DFT results

Task: estimate the harmonic transition-state theory on rev-vdW-DF2 result for CH3C(CH2)NH2* → CH2C(CH2)NH2* + H* on the Mo/N-terminated β-Mo2N(001) surface (remark: this method missed its lab check on barriers; the program warned about an electronic state).
Answer: log₁₀(k_−1/s⁻¹), reverse step, per site with θ = 1 for each reacting adsorbate, T = 300 °C 4.6

Q: What does r2SCAN+rVV10 give for the reaction HfCpCl3 → Hf(C5H5)Cl2* + Cl* (HfCpCl3 = trichloro(cyclopentadienyl)hafnium) at a full inhibitor layer of acetylacetone (enol) (bound by Hacac → C5H7O2* + ½ H2; 2.7 per nm²), less one molecule per cell, on bare Cu(111) surface (slab cell with a surface area of 1.48 nm²) (remark: the inhibitors move aside, over an unknown barrier)?
A: The QTAIM charge of the reacting Hf atom at the transition state is 2.13 e and the QTAIM charge of the reacting Cl atom at the transition state is -0.63 e.

Q: What does RPBE + transition-state theory with a kT/h prefactor give for a regular Al-O bond near the interface of Al2O3 on Al0.25Ga0.75N(0001) (1.6 Å into the amorphous Al2O3 from interface 1, the Ga face, (0001), of Al0.25Ga0.75N against Al2O3, total charge 0, reaction: Al-O + H2 → Al-H + H-O) (remark: one path at one site in one model; not checked against measurements)?
A: The log₁₀ of the forward reaction rate (s⁻¹) including zero-point energy at 125 °C is 6.9 and the log₁₀ of the forward reaction rate (s⁻¹) including zero-point energy at 400 °C is 9.6.

Task: estimate the r2SCAN ΔSCF result for the point defect Bi_Zr in monoclinic ZrO2 (charge +1, atom: O with 1 Bi at 2.14 Å and 3 Zr at 2.21 to 2.31 Å, 2.1 Å from the defect) (remark: such values missed their lab check).
Answer: ΔE_B(O 1s) relative to the same site in the perfect lattice 0.41 eV, O 1s BE shift referenced to the mean over O sites in the pristine host 0.63 eV, initial-state contribution to the O 1s core-level shift relative to the same site in the perfect crystal 0.79 eV and ΔE_B(O 1s) due to final-state effects (vs. the same site in the pristine host) -0.38 eV

Q: What does LAK on r2SCAN geometries give for an O atom (neighbours Ga at 1.87 Å (which has 3 O), Ga at 2.05 Å (5 O), Zn at 2.11 Å (4 O), Ga at 2.16 Å (5 O); 2.61 Å from the defect) at an O vacancy (charge +1; the missing O was bonded to 2 Ga and 1 Zn; nearest metals Ga at 1.5 Å, Zn at 2.3 Å, Ga at 2.4 Å, Ga at 3.0 Å and Zn at 3.5 Å) in non-crystalline Ga-Zn oxide of metal composition Ga:Zn = 5:1 (remark: not checked against measurements; a learned potential made the glass; this form is never the stable one in HSE06)?
A: The one-third of the trace of the ¹⁷O hyperfine tensor is -49.2 MHz, the principal ¹⁷O HFCC (smallest in magnitude) is -37.1 MHz, the ¹⁷O hyperfine coupling A_yy (intermediate-magnitude principal value) is -37.5 MHz and the principal ¹⁷O HFCC (largest in magnitude) is -73.0 MHz.

Task: estimate the PBE0-D3(BJ)//ωB97X-D3(BJ) result for the gas-phase dissociative ionization e⁻ + RhH(PF3)3 → RhH(PF3)2⁺ + PF3 + 2 e⁻ (remark: not checked against measurements).
Answer: thermochemical threshold E_th(0 K) 9.71 eV

Q: What does r2SCAN on r2SCAN+rVV10 geometries give for a surface In atom (bonded to 3 O, and to C of the adsorbate; 0.5 Å below the adsorbate-free surface's top heavy atom) beside reacted (3-dimethylaminopropyl)dimethylindium (split into C6H15InN (on O) and CH3 (on In)) on clean surface of InGaZnO4 in the amorphous phase (at a coverage of 0.86/nm²) (remark: one small patch, and a learned potential made the glass; other products may be lower)?
A: The ground-state Bader charge of In is 1.65 e and the final-state partial charge on In from Bader analysis, including the charge of the core hole is 2.07 e.

Q: What does PBEsol (partly with r2SCAN force constants) + T-matrix and Boltzmann transport give for the point defect Li_C in 4H-SiC (4H, [Li_C(k)] = 1×10²⁰ cm⁻³, q = -1, Li atom relaxed off-site, akin to an interstitial–vacancy complex, electron–phonon scattering not included) (remark: the same calculation in r2SCAN missed its lab check on dopants that give free carriers; the defect's scattering is probably a little low; from a small supercell, whose images affect the defect strongly)?
A: The κ_L (⊥ c, 300 K) is 187 W/(m·K) and the κ_L ∥ c at 300 K is 170 W/(m·K).

Task: estimate the LAK on r2SCAN geometries result for the metal atom (of those within 4 Å) whose 1s level changes most at an O vacancy (charge +2) in amorphous phase of In-Ga-Zn-O with 3:2:1 cation stoichiometry (remark: such values missed their lab check, which had only other elements; a learned potential made the glass).
Answer: 4-site mean of the magnitude of C_Q = eQV_zz/h for In-115 where the atom in question is In 268 MHz, smallest absolute ¹¹⁵In quadrupole coupling constant C_Q among 4 sites where the atom is In 185 MHz, maximum magnitude of the ¹¹⁵In quadrupolar coupling constant C_Q over 4 In sites 325 MHz and 1σ spread in the magnitude of C_Q(¹¹⁵In) across 4 In sites 62 MHz

Q: What does PBEsol (partly with r2SCAN force constants) + T-matrix and Boltzmann transport give for the point defect Mg_i in zinc blende BP in F-43m (charge state +2, free-carrier scattering neglected) (remark: the same calculation in r2SCAN missed its lab check on dopants that give free carriers; from a small supercell, whose images affect the defect strongly)?
A: The critical defect concentration for a 10% drop in κ_L at 300 K is 6.3e+18 per cm³ and the critical defect concentration for a 50% drop in κ_L at 300 K is 9.4e+19 per cm³.

Task: estimate the r2SCAN+rVV10 result for polar orthorhombic (Pca21) HfO2 with Gd on 12.5% of the cation sites and compensating vacancies on 3.12% of the O sites (relaxed lattice parameters and positions (zero stress), one Hf28Gd4O62 SQS, no configurational averaging) (remark: not checked against measurements).
Answer: a 5.256 angstrom, cell parameter b 5.065 angstrom and lattice constant c 5.118 angstrom

Q: What does scalar-relativistic MP2 give for the isolated neutral Ru–In diatomic system (lowest state identified, atoms colliding head-on, vs. initial relative kinetic energy) (remark: not checked against measurements; less sure, as one determinant describes the pair poorly)?
A: The internuclear separation at closest approach for E = 10 eV is 1.691 angstrom and the internuclear separation at closest approach for E = 30 eV is 1.474 angstrom.

Task: estimate the transition-state theory on r2SCAN+rVV10 result for the reaction Ti-O + H2O → Ti-OH + H-O of one molecule with one Ti-O bond in amorphous SrTiO3 (at one 1.78 Å bond picked as typical, with the attacked Ti bonded to 4 O, and the leaving O to 1 Ti and 3 Sr at angles of 99°, 108° and 133° to the bond) (remark: not checked against measurements; a learned potential made the glass; other bonds change too; the search is unsure in glasses with a metal; the attacked bond doesn't fully break; no tunnelling or back reaction).
Answer: log10 of the reaction rate per bond in s⁻¹ at 400 °C, in equilibrium with the gas at 1 bar 0.6 and log10 of the reaction rate per bond in s⁻¹ at 900 °C, in equilibrium with the gas at 1 bar 2.4

Task: estimate the ωB97X-D3(BJ) result for gaseous RuCp(CO)2⁻ (singlet, anion of: dicarbonyl(cyclopentadienyl)ruthenium).
Answer: charge on the Ru atom from Hirshfeld population analysis (HPA) 0.12 e, Hirshfeld fragment charge of Cp -0.46 e and Hirshfeld fragment charge of each CO ligand -0.33 e

Task: estimate the DFT (r2SCAN) result for polar orthorhombic (Pca21) Hf0.5Zr0.5O2 with Gd on 6.25% of the cation sites and compensating vacancies on 1.56% of the O sites ((111)-oriented film at +3% epitaxial strain, biaxial, one Hf15Zr15Gd2O63 special quasirandom structure, uniform switching through the Pbcm phase, oxygen ions passing through the cation planes) (remark: the same calculation in r2SCAN+rVV10 missed its lab check; real films switch at far lower fields).
Answer: forward intrinsic coercive field (maximum-slope estimate from the switching path) 19.1 MV/cm and intrinsic coercive field from max. dE/dP along the path, backward switching 17.7 MV/cm

Q: What does hybrid DFT (HSE06) give for wurtzite ZnO containing 4.17 at.% beryllium relative to total cations (relaxed lattice parameters and positions (zero stress), one Zn46Be2O48 SQS, no configurational averaging) (remark: this method missed its lab check)?
A: The theoretical energy gap (counting any defect levels) is 2.65 eV.

Task: estimate the DFT (PBEsol) result for rutile TiO2 with 2 Sc for Ti and 1 O vacancy in 8 formula units (lowest arrangement found, (101) film clamped to the lattice of IrO2, space group P1, the ideal rutile cell's axes, single domain at 0 K and fixed strain) (remark: the same calculation in r2SCAN+rVV10 missed its lab check; undoped rutile TiO2 comes out much too soft).
Answer: minimum principal static relative permittivity 22.0, intermediate principal value of the static permittivity tensor 40.9 and maximum principal static relative permittivity 52.0

Task: estimate the rev-vdW-DF2//r2SCAN+rVV10 result for the reaction SiH3(g) + Cl* → SiH3Cl(g) (abstraction by a radical) at a surface Ge atom next to Si on Cl-covered Si(001)-2×1 (2.36 nm² cell) (remark: not checked against measurements).
Answer: energy of the separated products relative to the separated reactants -1.03 eV, reaction energy excluding product desorption (separated reactants to adsorbed products) -1.30 eV and E_des (product) 0.27 eV

Q: What does rev-vdW-DF2 give for the dissociation of adsorbed Hf(NH2)Cl3 into adsorbed Hf(NH2)Cl2 and Cl on the Hf/N-terminated HfN(100) surface?
A: The hafnium-chlorine distance in the activated complex (bond being broken) is 3.65 angstrom, the magnitude of the imaginary vibrational wavenumber at the saddle point, slab kept rigid is 91 cm-1, the Bader charge on the adsorbate in the transition state (net) is -1.09 e and the zero-point energy correction to the forward activation energy is -0.03 eV.

Q: What does PBE0-D3(BJ)//ωB97X-D3(BJ) give for the gas-phase ion-pair dissociation e⁻ + SnBrI2 → SnI2⁺ (rearranged) + Br⁻ + e⁻ (remark: not checked against measurements)?
A: The thermochemical threshold E_th(0 K) is 7.06 eV.

Task: estimate the DFT (r2SCAN) result for HfO2 in the tetragonal P42/nmc structure with Mn replacing 3.12% of the cations, charge-balanced by vacancies on 1.56% of the O sites (relaxed lattice parameters and positions (zero stress), one Hf31MnO63 SQS, no configurational averaging) (remark: the same calculation in r2SCAN+rVV10 missed its lab check; the tetragonal cell has distorted in this method).
Answer: energy relative to the polar orthorhombic Pca2_1 phase 61.8 meV per formula unit

Q: What does DFT (PBEsol) give for Co on Si's site in diamond cubic Si in Fd-3m (charge +1) (remark: from a small supercell, whose images affect the defect strongly)?
A: The interatomic separation r(Co-Si) for the 4 Si atoms closest to Co is 2.24 angstrom.

Q: What does r2SCAN+rVV10 give for Cr(CO)6-adsorbed α-cristobalite SiO2 (101) surface, 4.9 single silanol groups/nm² (not dissociated, surface concentration 0.61E14 cm-2)?
A: The shortest nonbonded distance from O of the adsorbed species to H of the substrate surface is 2.51 angstrom.

Task: estimate the RPBE//rev-vdW-DF2 result for the reaction RuCl2(CO)3* + Si* → RuCl(CO)3* + SiCl* on Ru(0001) (remark: only an estimate, as no saddle converged; further bonds break past the saddle).
Answer: transition-state energy relative to the separately adsorbed reactants 0.65 eV

Task: estimate the binary-encounter-Bethe (BEB) theory on Hartree-Fock orbitals with an ωB97M-V threshold result for gaseous ZrCp(OH)2 (name: (cyclopentadienyl)dihydroxozirconium) (remark: not checked against measurements; Hartree-Fock's electronic state may differ from DFT's).
Answer: k_ion (Maxwellian electrons, k_BT = 2 eV) 1.5e-15 m³/s, k_ion (Maxwellian electrons, k_BT = 3 eV) 7e-15 m³/s, k_ion (Maxwellian electrons, k_BT = 5 eV) 3.2e-14 m³/s and k_ion (Maxwellian electrons, k_BT = 10 eV) 1.4e-13 m³/s

Q: What does rev-vdW-DF2 give for gaseous AlC9H21S3, the monomer of Al2(C3H7S)6 (C3H7S has SMILES CC(C)[S-]) (from the crystal with space group P-1, 1 formula unit per primitive cell, an ordered model of a disordered crystal)?
A: The total dipole moment μ_tot is 0.02 D.

Q: What does PBEsol ΔSCF on r2SCAN+rVV10 geometries give for a surface Ni atom (bonded to H and 4 Si, and to Si of the adsorbate; 0.1 Å above the adsorbate-free surface's top heavy atom) beside reacted SiH4 (split into SiH3 (on Ni and Si) and H (on Si)) on bare Pnma-NiSi(010) (shortest cell edge along b) (at a coverage of 0.89/nm²) (remark: its lab check passed, but had no case like this; the thin slab distorts; the surface is metastable, as it has a lower form; its calibration, in a metal, may not carry over; other products may be lower)?
A: The Ni 2p3/2 core-level binding energy relative to E_F (calibrated against one experimental peak) is 853.19 eV.

Task: estimate the ωB97M-V//ωB97X-D3(BJ) result for the gas-phase dissociative ionization e⁻ + HtBu-amd → (CH3)3CNHC(CH2)NC(CH3)3⁺ (rearranged) + H + 2 e⁻ (parent molecule: N,N'-di-tert-butylacetamidine).
Answer: thermochemical threshold E_th(0 K) 9.83 eV

Q: What does rev-vdW-DF2 give for the band of the Al-O stretch of OH bonded to two Al and Hf (mixed with the motion of the slab's own bonds; Hf-O stretch of OH bonded to Hf; one mode per cell) at the reacting site after the step O-HfCl3* + H2O → O-HfCl2(OH)* + HCl (earlier: HfCl4 binds at O-H and loses Cl as HCl) on surface-hydroxylated α-Al2O3(0001) with bridge-bonded OH at an areal density of 15.3 nm⁻² (A_cell = 1.4 nm²) (remark: the product may have lower forms)?
A: The d_avg of the bonds involved in the stretching mode is 1.865 angstrom.

Task: estimate the rev-vdW-DF2 on r2SCAN+rVV10 geometries result for the reaction Mg-O + H2O → Mg-OH + H-O of one molecule with one Mg-O bond in amorphous MgAl2O4 (at one 2.08 Å bond picked as typical, with the attacked Mg bonded to 5 O, and the leaving O to 1 Al and 3 Mg at angles of 89°, 109° and 128° to the bond) (remark: the same calculation in r2SCAN+rVV10 missed its lab check on reaction energies; a learned potential made the glass; other bonds change too; the search is unsure in glasses with a metal).
Answer: reaction energy ΔE referenced to the isolated molecule and the bare glass, negative if favorable 1.01 eV

Q: What does RPBE on r2SCAN+rVV10 geometries give for one Mg atom on free-standing pristine monolayer GaSe (remark: not checked against measurements)?
A: The barrier to cross the sheet from its most stable binding site is 1.72 eV.

Task: estimate the PBEsol (partly with r2SCAN force constants) + T-matrix and Boltzmann transport result for Bi on P's site in zinc-blende InP in F-43m (neutral, 1e20 defects/cm³) (remark: the same calculation in r2SCAN missed its lab check).
Answer: lattice thermal conductivity at 300 K with defect scattering from the mass difference only 20.1 W/(m·K) and lattice thermal conductivity κ_L at 300 K including only the force-constant perturbation of the defect 28.3 W/(m·K)